First-principles data

copper (Cu) (space group Fm$\bar{3}$m), substitutional Ag-S pair (both on Cu sites), 108-site supercell, pair separation 3.59 Å, lattice-site separation 3.57 Å, 4 common host neighbors / DFT-r2SCAN / shortest S-Cu distance 2.56 Å / displacement of S off the lattice site 0.00 Å